Crystal & Symmetry & Method & Result \\
\hline
Ti$_{2}$Fe$_{3}$Si & P6$_{3}$/mmc & r2SCAN & closest Fe–Fe contact distance 2.34 angstrom; shortest Fe–Si bond length 2.41 angstrom; shortest Ti–Fe bond length 2.79 angstrom \\
TiCrSb & Pnma & r2SCAN & shortest Cr–Sb bond length 2.66 angstrom; shortest Ti–Sb bond length 2.81 angstrom \\
K$_{2}$CaCeSe$_{4}$ & P2/m & r²SCAN+rVV10 & shortest Ce–Se bond length 2.82 angstrom; shortest Ca–Se bond length 2.96 angstrom; shortest K–Se bond length 3.24 angstrom \\
CaMg$_{2}$SbN & P4/mmm & r2SCAN & shortest Mg–N bond length 2.20 angstrom; shortest Ca–N bond length 2.41 angstrom; shortest Ca–Sb bond length 3.10 angstrom \\
Pt$_{2}$TiSi & Cmcm & r2SCAN & shortest Pt–Si bond length 2.40 angstrom; shortest Ti–Si bond length 2.65 angstrom \\
Rb3BiPu2O9 & C2 & r²SCAN+U & shortest Pu–O bond length 1.86 angstrom; shortest Bi–O bond length 2.10 angstrom; shortest Rb–O bond length 3.04 angstrom \\
BaCO$_{3}$ & C2/c & r2SCAN & shortest C–O bond length 1.28 angstrom; shortest Ba–O bond length 2.67 angstrom \\
NaBaRh4P4 & Cmmm & r2SCAN & shortest Rh–P bond length 2.32 angstrom; shortest Na–P bond length 3.31 angstrom; shortest Ba–P bond length 3.32 angstrom \\
Sr$_{2}$SnAsP & P2$_{1}$/m & r²SCAN+rVV10 & shortest Sn–P bond length 2.62 angstrom; shortest Sn–As bond length 2.71 angstrom; shortest Sr–P bond length 2.92 angstrom \\
C$_{16}$H$_{13}$ClO$_{3}$ & P$\bar{1}$ & r²SCAN+rVV10 & shortest C–H bond length 1.08 angstrom; shortest C–O bond length 1.23 angstrom; closest C–C contact distance 1.38 angstrom; shortest C–Cl bond length 1.74 angstrom \\
Sr$_{3}$LaBi$_{4}$Cu$_{2}$O$_{12}$ & P1 & r²SCAN+U+rVV10 & shortest Cu–O bond length 1.89 angstrom; shortest Bi–O bond length 2.06 angstrom; shortest La–O bond length 2.44 angstrom; shortest Sr–O bond length 2.55 angstrom \\
LiInTe$_{2}$ & Pna2$_{1}$ & r²SCAN+rVV10 & shortest Li–Te bond length 2.73 angstrom; shortest In–Te bond length 2.79 angstrom \\
ZrNAt & Pmmn & r²SCAN+rVV10 & shortest Zr–N bond length 2.15 angstrom; shortest Zr–At bond length 3.06 angstrom \\
Ca$_{2}$RhAl$_{3}$ & P6$_{3}$/mmc & r2SCAN & closest Al–Al contact distance 2.67 angstrom; shortest Rh–Al bond length 2.69 angstrom; shortest Ca–Al bond length 3.16 angstrom \\
Y$_{4}$TiCo$_{5}$ & P4/mmm & r2SCAN & closest Co–Co contact distance 2.66 angstrom; shortest Ti–Co bond length 2.68 angstrom; shortest Y–Co bond length 2.87 angstrom \\
BaSr$_{5}$In$_{6}$ & Cmmm & r2SCAN & shortest Sr–In bond length 3.44 angstrom; shortest Ba–In bond length 3.62 angstrom \\